Simulation summary

When polar orthorhombic (Pca21) Hf0.5Zr0.5O2 with S on 3.12% of the anion sites (fully relaxed, one Hf$_{16}$Zr$_{16}$O$_{62}$S$_{2}$ SQS, uniform shift-across (SA) switching path through Pbcm, O passing through the cation planes) is calculated with r²SCAN (remark: the same calculation in r2SCAN+rVV10 missed its lab check; real films switch at far lower fields), the intrinsic coercive field from max. dE/dP along the path, forward switching is 13.0 MV/cm and the intrinsic E$_{c}$ from the steepest slope of the path (backward) is 12.8 MV/cm. We ran r2SCAN+rVV10 on Ti(NMe2)4 adsorbed on hydroxylated bixbyite Y2O3(111), with 3.1 bridging OH per nm² (coverage 0.52 per nm², intact) and found that its adsorbate charge state from Bader charge analysis (net charge, electron gain negative) is -0.18 e and its shift in the local vacuum level above the surface upon adsorption is 0.08 eV. We ran ωB97M-V/SMD//B3LYP-D4 on the oxidation of the Si–Ge bond in SiGe (modeled as a SiH$_{2}$(GeH$_{3}$)-GeH$_{3}$ cluster) by H$_{2}$O$_{2}$ together with F⁻ in aqueous solution (multi-step oxidation pathway, 3 extra explicit waters, 1 mol L⁻¹ pre-associated etchant) (remark: this method missed its lab check; the change with temperature is unreliable; ωB97M-V's barriers for Ge and SiGe are far above those from measured etch rates) and found that its ΔG‡(80 °C, largest rise from reactants or any earlier minimum) is 116.5 kJ mol⁻¹ and its log10 k (Eyring, per bond, k in s⁻¹, 80 °C, 1 M preassociated etchant) is -4.4. When platinum copper boride (Pt$_{9}$Cu$_{3}$B$_{5}$) [No. 189] (structure optimized with r2SCAN) is calculated with r2SCAN + SOC + Boltzmann transport with a constant mean free path (remark: the same calculation in r2SCAN missed its lab check; the mean Hall coefficient's sign depends on the scattering that is assumed; so anisotropic that a polycrystal's value can lie far from the mean), the ordinary Hall coefficient R$_{0}$ at 295 K in a weak field parallel to a (negative for electron-like carriers) is -7.29 ×10⁻¹⁰ m³/C, the low-field ordinary Hall coefficient R$_{H}$ at 295 K for B ∥ c is 12.1 ×10⁻¹⁰ m³/C and the direction-averaged ordinary low-field Hall coefficient R$_{H}$ at 295 K (negative for electrons) is -0.833 ×10⁻¹⁰ m³/C. When a two-atom system of uncharged Ca and Cr in free space (ΔE = E$_{pair}$ − ΣE_atom, lowest electronic state identified) is calculated with scalar-relativistic LDA (remark: not checked against measurements), the interaction energy ΔE$_{int}$ at 0.5 Å is 929.6 eV, the interaction energy ΔE$_{int}$ at 0.6 Å is 530.5 eV, the interaction energy ΔE$_{int}$ at 0.7 Å is 290.2 eV, the interaction energy ΔE$_{int}$ at 0.8 Å is 167.0 eV, the interaction energy ΔE$_{int}$ at 0.9 Å is 105.1 eV and the interaction energy ΔE$_{int}$ at 1 Å is 66.81 eV. When the gas-phase reaction Nb(NtBu)(NEt2)3 + NH3 → Nb(NtBu)(NH2)(NEt2)2 + HNEt2 is calculated with ωB97M-V//PBE0-D3(BJ) (remark: not checked against measurements), the enthalpy of reaction at 298 K is 6.8 kJ mol⁻¹, the free energy change ΔG for the reaction at 298 K, 1 bar is -6 kJ mol⁻¹, the free energy change ΔG for the reaction at 500 K, 1 bar is -18 kJ mol⁻¹ and the free energy change ΔG for the reaction at 700 K, 1 bar is -30 kJ mol⁻¹. We ran DD-r2SCAN on the point defect Zn$_{i}$ in Si-I (global-minimum configuration found for each charge state) and found that its relaxation volume at charge +1, Fermi level at the top of the valence band is 10.3 Å^3, its ΔV$_{rel}$ (q = +1, E$_{F}$ = E$_{C}$) is 7.6 Å^3, its change in formation energy per unit tensile biaxial strain in the (001) plane for charge state +1 with the Fermi level at the valence band maximum is -80 meV/% and its dE_f/dε (uniaxial stress ∥ [110], tensile ε > 0, q = +1, E$_{F}$ = E$_{VBM}$) is -38 meV/%. When an O atom (bonded to H and C, and to Al of the surface) of intact adsorbed EtOH on a-Al$_{2}$O$_{3}$ (7.2 OH/nm²) (areal coverage of 0.90 per square nanometer) is calculated with r2SCAN+rVV10 (remark: one small patch, and a learned potential made the glass; the surface is metastable, as it has a lower form), the bond length d(O-H) is 0.97 Å, the bond length d(O-C) is 1.45 Å, the interatomic distance of the O-Al bond (adsorbate to substrate) is 1.97 Å and the height above the topmost non-hydrogen atom of the adsorbate-free surface is -0.1 Å. When the reaction Si-Si + H2O → Si-OH + H-Si of one molecule with one Si-Si bond in hydrogenated amorphous silicon, with 10% H (modelled as H12Si108) (at one 2.37 Å bond picked as typical, with the attacked Si bonded to 4 Si, and the leaving Si to 4 Si at angles of 90°, 96° and 116° to the bond, before the molecule comes) is calculated with r2SCAN+rVV10 (remark: a learned potential made the glass), the Bader charge on the attacked Si atom is 0.00 e and the Bader effective charge of the departing Si atom is 0.03 e. When orthorhombic WB is calculated with HSE (remark: not checked against measurements), the ρλ along the a axis at constant λ is 9.57 ×10⁻¹⁶ Ω m², the ρ₀λ product along b (constant mean free path approximation) is 7.96 ×10⁻¹⁶ Ω m², the ρλ along the c axis at constant λ is 5.64 ×10⁻¹⁶ Ω m² and the direction-averaged ρ₀λ product (constant mean free path approximation) is 7.36 ×10⁻¹⁶ Ω m². We ran r2SCAN+rVV10 on the reaction CoCp(CO)2 → C7H4CoO2* + H* (by C-H scission; CoCp(CO)2 = dicarbonyl(cyclopentadienyl)cobalt) at a full inhibitor layer of (dimethylamino)trimethylsilane (bound by SiMe3(NMe2) → SiC5H14N* + ½ H2; 1.9 per nm²) on bare ruthenium(0001) (supercell area of 1.57 nm²) (remark: not checked against measurements; the inhibitors move aside, over an unknown barrier; the top may be a constrained point on the way into the layer) and found that its transition-state energy relative to the separated reactants is 0.32 eV and its transition-state destabilization by the inhibitor (positive if raised), inhibited minus uninhibited surface at their respective best sites is 3.54 eV. When CH$_{3}$ adsorbed on δ-Ni$_{2}$Si(100) (b < a < c setting) with Ni termination is calculated with optB88-vdW//rev-vdW-DF2 (remark: the same calculation in rev-vdW-DF2 missed its lab check), the adsorption energy E$_{ads}$ (negative = bound) is -2.11 eV and the energy of formation from CH$_{4}$(g) and H$_{2}$(g) is 0.31 eV. When a Ga atom (bonded to 4 O; 3.16 Å from the defect) at an O vacancy holding one H (charge -1; as H on metal; the missing O was bonded to 2 Ga and 1 Zn; nearest metals Ga at 2.0 Å, Ga at 2.2 Å, In at 2.6 Å, Zn at 2.6 Å and Ga at 3.3 Å) in amorphous InGaZnO4 of low density (5.24 g/cm³) is calculated with HSE06 on r2SCAN geometries (remark: such values missed their lab check; a learned potential made the glass; it may ionize in a larger cell; metals trap two of the electrons, and in HSE06 such forms are almost never as stable as charge +1; the sign means little, as η is near 1), the C_Q(⁷¹Ga) is 17.3 MHz. We ran r2SCAN+rVV10 on P42/nmc tetragonal Hf$_{0.5}$Zr$_{0.5}$O$_{2}$, Sc on 6.25% of cation sites, compensating O vacancies on 1.56% of O sites (zero stress, one Hf$_{15}$Zr$_{15}$Sc$_{2}$O$_{63}$ special quasirandom structure (SQS)) and found that its average AIM (Bader) charge of Sc is 2.13 e, its average AIM (Bader) charge of Hf is 2.74 e, its average AIM (Bader) charge of Zr is 2.70 e and its average AIM (Bader) charge of O is -1.36 e. We ran B2GP-PLYP-D3(BJ)//ωB97X-D3(BJ) on the gas-phase DEA reaction HOCH$_{2}$CH$_{2}$OH + e⁻ → HOCH$_{2}$CH$_{2}$O⁻ + H (parent molecule: ethylene glycol) (remark: not checked against measurements) and found that its 0 K thermochemical threshold energy is 2.15 eV. We ran r2SCAN+rVV10 on r2SCAN geometries on interstitial Sb in a-SiN:H with 20 at.% H (charge state -1, E$_{F}$ at midgap, averaged over the lowest-energy site of each cell) (remark: not checked against measurements; the glass is a bond-switching model; the guest binds to a flaw of the glass in some cells) and found that its E$_{sol}$ (ref. bulk Sb) is 1.55 eV and its solution energy relative to a free antimony atom is -1.24 eV.